First-principles data

HSE06 hybrid DFT run on Al_ad on the Se-terminated surface of free-standing monolayer MoSSe (Janus 2H) (remark: depends on the cell's size; not checked against measurements) finished: binding energy of the free neutral atom to the sheet (positive if bound) = 0.97 eV